{"formula": "monoclinic Hf₂Zr₃TiFeSe₂", "sg": "Cm, #8", "xc": "HSE06", "density of states within about 0.4 eV of the Fermi level [states/eV per atom]": 0.483}
{"formula": "orthorhombic Mg₃ZnO₄ (100) surface", "sg": "Imm2, #44", "case": "7.0 Å thick", "xc": "r2SCAN+D3(BJ)", "electron affinity [eV]": 2.41}
{"formula": "LaAu5Ga2Sn", "sg": "P4/mmm", "case": "Zn substituting for Ga, 1 in 8", "xc": "HSE06", "density of states within about 0.4 eV of the Fermi level [states/eV per atom]": 0.344}
{"formula": "trigonal CsCdTlCl₆ (112̄0) surface", "sg": "P312, #149", "case": "6.8 Å thick", "xc": "r2SCAN", "electron affinity [eV]": 5.19}